First-principles data

## SnPb3Se3Te (R3m), ε_biax = -3% in the (0001) plane
LDA results
remark: doubtful: differences from other cells or methods may come from unequal k-meshes, smearings or other settings; without LO-TO splitting
ω_max(Γ): 161 cm-1

## SnCdCu2S2Se2 (C2), ε_biax = +0.75% in the (001) plane
PBEsol results
remark: without LO-TO splitting
ω_max(Γ): 314 cm-1

## TaV2C3 (P4/nmm)
PBEsol results
formation energy per atom: -0.53 eV per atom

## Ag2BaSiSe3S (Cm)
PET-OMat-S+D3(BJ) (machine-learned potential) results
highest zone-center phonon frequency of the computed cell: 489.3 cm-1
mixing energy relative to BaAg2SiSe4 and BaAg2SiS4 in the I-42m structure: 3.686 meV per atom

## In2Tl3Cl2Br3 (Cm), ε_biax = +2.4% in the (001) plane
r2SCAN results
lowest optical phonon frequency at Γ (imaginary shown as negative): 22.25 cm-1

## AlAs, P = 6 GPa
LDA results
calculated direct band gap: 2.482 eV
observed: AlAs (zincblende, F-43m) at ambient pressure: smallest direct gap = 3.14 eV (300 K, transmission)

## ScPtPd2 (P4/mmm)
PET-OMat-S (machine-learned potential) results
C44: 88.62 GPa
ν_VRH: 0.327
isotropic aggregate V_P: 4.528 km s⁻¹
transverse wave speed c_T in a polycrystalline solid: 2.295 km s⁻¹
Debye temperature from elastic wave velocities: 303.5 K

## Zn2PdNiAs2 (P-4m2), uniaxial [100] strain of +0.75%
PBEsol results
electronic density of states near the Fermi level (within about 0.2 eV): 0.341 states/eV per atom
E(ε) − E(0): 0.050 meV per atom
σ_uniaxial (tensile > 0): 0.305 GPa

## CuLaBaS2Se (Cmcm)
PBEsol+D3 results
mean atomic volume: 25.0 A^3/atom

## ordered Al0.75In0.25N (P-43m)
r2SCAN results
average electronic part of the relative permittivity: 4.882
direction-averaged n(0): 2.209
birefringence (n_e − n_o): 0.000

## Co5MoTi4 (P4/mmm)
SevenNet-0 (machine-learned potential) results
remark: without LO-TO splitting
ω_max(Γ): 214 cm-1

## SnTaTiSe6 (P3m1)
r²SCAN+D3(BJ) results
remark: without LO-TO splitting
ω_max(Γ): 301 cm-1